- 180° domain boundary on (21-30) in wurtzite GaN, kinked IDB*, kink spacing 2½ cells, migrating by kink motion, -1% biaxial strain perpendicular to the polar axis: r2SCAN+rVV10 mean bond length of Ga (inside a domain) 1.934 Å, mean bond length of Ga (at the wall) 1.927 Å, mean bond length of Ga (at the moving wall's transition state) 1.924 Å
- anatase TiO2 supercell of 8 formula units with 2 Ti replaced by Ga and 1 O vacancy, lowest-energy configuration in the search, zero-stress geometry, symmetry C2/m: r2SCAN+rVV10 (remark: not checked against measurements; the anatase cell is probably only metastable) mean bond length of Ga 1.904 Å, effective coordination number of Ga 4.7, mean bond length of Ti 1.919 Å, effective coordination number of Ti 5.4